Calculated properties

Task: estimate the r2SCAN+SOC result for La2Zn6Ge3 (P-62m).
Answer: DOS within ~0.4 eV of EF 0.150 states/eV per atom

Q: What does DFT-r2SCAN give for Cu2Mg2Au3 (No. 107)?
A: The DOS within ~0.4 eV of EF is 0.296 states/eV per atom.

Q: What does MS-B86bl give for NiPt2(001) surface (No. 141) (22.8 Å film) (remark: doubtful: it includes the strain energy of another functional's geometry)?
A: The surface energy σ is 2.7 J/m2.

Q: What does DFT-HSE06 give for Sc2TeS (P63/mmc)?
A: The DOS within ~0.4 eV of EF is 0.306 states/eV per atom.